DFT results

At the PBEsol level, the band of the N-C stretch of CH3 bonded to N (mixed with the N-C stretch of CH2 bonded to C and N; the higher in wavenumber of 2 such; one mode per cell) at the reacting site before the step (O)2Hf(NEtMe)2* + H2O → (O)2Hf(NEtMe)(OH)* + HNEtMe (earlier: Hf(NEtMe)4 binds at O-H and loses NEtMe as HNEtMe, then the grafted group loses NEtMe as HNEtMe to another O-H) on amorphous SiO2 surface with 4.1 OH groups per nm² (simulation cell of 1.5 nm²) (remark: one small patch, and a learned potential made the glass) shows an average length of the stretching bonds of 1.445 angstrom.